Simulation summary

We ran r²SCAN+U on triclinic FeMgO6Sn2 (P1, No. 1) (T = 600 K) and found that its phonon thermal conductivity is 4.3 W/(m K), its monoisotopic lattice thermal conductivity is 4.3 W/(m K), its lattice thermal conductivity at a grain size of 100 nm is 3.1 W/(m K), its phonon thermal diffusivity is 1.3 mm²/s, its isochoric heat capacity per unit volume is 3.34 MJ/(m³ K) and its heat-capacity-weighted anharmonic phonon linewidth as a percentage of frequency is 3.7.
We ran HSE06 + SOC on electrons in Ba3ZnSb2O9 (P63/mmc) and found that its (PF/τ)_max (300 K) is 2.3 ×10¹⁰ W/(m K² s), its (PF/τ)_max (600 K) is 6.8 ×10¹⁰ W/(m K² s) and its (PF/τ)_max (900 K) is 12 ×10¹⁰ W/(m K² s).
When orthorhombic Ba2BiMgSb (Cmc21, No. 36) is calculated with r²SCAN+rVV10, the specific heat at constant volume at 298 K is 0.193 J g⁻¹ K⁻¹.
When SrSnTeO6 (P312) is calculated with DFT-r2SCAN (remark: signs depend on the cell's orientation), the d14 is -0.1 pC/N and the d22 is 1.4 pC/N.
When T-phase Al18Mg3Mn2 is calculated with DFT-r2SCAN, the average on-site IFC (Mg) is 51 N/m, the average on-site IFC (Mn) is 149 N/m and the average on-site IFC (Al) is 105 N/m.
We ran r²SCAN and r²SCAN+rVV10 on BaCu2SnSeS3 (P1) and found that its ion-clamped dielectric constant is 7.03, its ε_ionic is 3.66, its refractive index is 2.65, its linear birefringence is 0.549, its reflectance in the transparent region below the gap is 0.205 and its electronic contribution to the polarizability is 30.9 Å³ per formula unit.
We ran r²SCAN+U on alpha-Sr2CrO4 (I4/mmm) (remark: without LO-TO splitting) and found that its ω_max(Γ) is 555 cm^-1.
We ran r²SCAN+rVV10 and HSE06 on hexagonal caesium copper trichloride (P6122, No. 178) and found that its frequency of the highest polar LO mode is 294 cm^-1.
When holes in the valence band of orthorhombic AsBa2MgP (Cmc21, No. 36) is calculated with HSE06 + SOC, the (PF/τ)_max (300 K) is 4.2 ×10¹⁰ W/(m K² s), the (PF/τ)_max (600 K) is 12 ×10¹⁰ W/(m K² s) and the (PF/τ)_max (900 K) is 19 ×10¹⁰ W/(m K² s).
We ran DFT-r2SCAN on double perovskite EuO6RuSr2 (T = 600 K) and found that its κL,a is 1.6 W/(m K), its lattice thermal conductivity along [010] is 1.7 W/(m K) and its κ_lat (c axis) is 1.8 W/(m K).
We ran DFT-HSE06 on electron transport in γ-erbium(III) hydride and found that its (PF/τ)_max (300 K) is 2.6 ×10¹⁰ W/(m K² s), its (PF/τ)_max (600 K) is 7.3 ×10¹⁰ W/(m K² s) and its (PF/τ)_max (900 K) is 13 ×10¹⁰ W/(m K² s).
We ran DFT-r2SCAN on InAl3P4 (P-43m) and found that its ion-clamped dielectric constant is 7.85, its ε_ionic is 2.36, its refractive index is 2.80, its linear birefringence is 0.000, its reflectance in the transparent region below the gap is 0.225 and its electronic contribution to the polarizability is 28.8 Å³ per formula unit.
We ran r²SCAN+U and HSE06 on Ba4Cr2WMoO12 (R-3m) (remark: has imaginary modes) and found that its ion-clamped dielectric constant is 5.46, its refractive index is 2.34, its linear birefringence is 0.001, its reflectance in the transparent region below the gap is 0.161, its electronic contribution to the polarizability is 37.1 Å³ per formula unit and its frequency of the highest polar LO mode is 727 cm^-1.
We ran DFT-r2SCAN on monoclinic CaMg5S6 (C2/m, No. 12) and found that its formation enthalpy is -1.79 eV/atom.
When tetragonal Ba4GeP (P4/mmm, No. 123) is calculated with DFT-r2SCAN, the frequency-pressure slope of the highest phonon mode is 11.3 cm-1/GPa, the −d ln ω_max/d ln V is 1.66, the min. Grüneisen γ (modes ≥ 50 cm-1) is -0.8 and the B0 is 27 GPa.
When holes in WO3 (P-421m) is calculated with r²SCAN + SOC, the S (300 K, doping 1e+18 cm⁻³) is 666 μV/K, the S (300 K, doping 1e+19 cm⁻³) is 468 μV/K, the S (300 K, doping 1e+20 cm⁻³) is 270 μV/K and the S (300 K, doping 1e+21 cm⁻³) is 83 μV/K.